Simulation summary

GaS (No. 165) | HSE06 | calculated VBM–CBM gap: 2.6 eV [experiment: GaS (P63/mmc): band gap 2.4 eV (approximate)]
SrPbAl₄O₂(BO₃)₄ (No. 2) | r2SCAN | calculated VBM–CBM gap: 4.5 eV
Ca2LaAl3Sn2O12 (I41/acd) | HSE06 | calculated VBM–CBM gap: 5.5 eV
Zn7Mo16TcO56 (P1) | HSE06 | calculated VBM–CBM gap: 1.2 eV
Ag₃TaS₄ (No. 121) | HSE06 | calculated VBM–CBM gap: 2.0 eV
CaSiTeO6 (P6322) | HSE06 | calculated VBM–CBM gap: 5.4 eV
Ra₂MgMoO₆ (No. 225) | HSE06 | calculated VBM–CBM gap: 3.5 eV
LaNb₃W₃MoS₁₄ (No. 174) | HSE06 | calculated VBM–CBM gap: 1.6 eV
Al₂Si₂O₇ (No. 41) | HSE06 | calculated VBM–CBM gap: 6.2 eV
Zn20BeS20 (P1) | DD-r2SCANH with spin-orbit coupling | calculated VBM–CBM gap: 3.4 eV
Ga7TcSi8O28 (P1) | HSE06 | calculated VBM–CBM gap: 1.8 eV
Pd₁₂ZnSb₃ (No. 123) | r2SCAN | calculated VBM–CBM gap: 0.0 eV
Ti₃Ta₃Ru₈Sn₂ (No. 221) | r2SCAN+rVV10 | calculated VBM–CBM gap: 0.0 eV
Mg₁₅AlSi₁₅BAs₂₄P₈ (No. 1) | r2SCANh | calculated VBM–CBM gap: 1.9 eV
LiBiAl6V8O32 (R3) | HSE06 | calculated VBM–CBM gap: 3.0 eV
La4O4TeSe (P4/mmm) | r2SCAN | calculated VBM–CBM gap: 2.4 eV
CuGaSi₂As₄ (No. 121) | HSE06 | calculated VBM–CBM gap: 0.6 eV
ErMgAg (P-62m) | r2SCAN (remark: 4f levels left out) | calculated VBM–CBM gap: 0.0 eV
GaC₅NH₅I₃ (No. 2) | HSE06 | calculated VBM–CBM gap: 3.9 eV
GeS₂ (No. 165) | vdW-DF-cx | calculated VBM–CBM gap: 0.7 eV [experiment: GeS2 (phase not stated): band gap 3.4 eV]
KSrSb (No. 216) | HSE06 | calculated VBM–CBM gap: 2.0 eV
ordered Na₀.₅Li₀.₅La₂CoO₆ (No. 2) | r2SCAN | calculated VBM–CBM gap: 0.2 eV
NbCuAu₇In (No. 8) | HSE06 | calculated VBM–CBM gap: 0.0 eV
NaLi₂TaSi₄O₁₂ (No. 4) | HSE06 | calculated VBM–CBM gap: 6.5 eV
Ni₂₀Zn₃B₆ (No. 225) | r2SCAN | calculated VBM–CBM gap: 0.0 eV
Zn₃W₃O₈ (No. 198) | HSE06 | calculated VBM–CBM gap: 2.2 eV
Na₃TaS₄ (No. 114) | HSE06 | calculated VBM–CBM gap: 3.2 eV
HoCo₂P₂ (No. 139) | r2SCAN (remark: 4f levels left out) | calculated VBM–CBM gap: 0.0 eV
HfTi₂Fe₆Si₃ (No. 71) | HSE06 | calculated VBM–CBM gap: 2.0 eV
CsWO3F (P-1) | DD-r2SCANH with spin-orbit coupling | calculated VBM–CBM gap: 7.6 eV
MgHf₃N (No. 63) | HSE06 | calculated VBM–CBM gap: 0.0 eV
HgZn₈(OH)Se₈Cl (No. 11) | HSE06+D3 | calculated VBM–CBM gap: 2.0 eV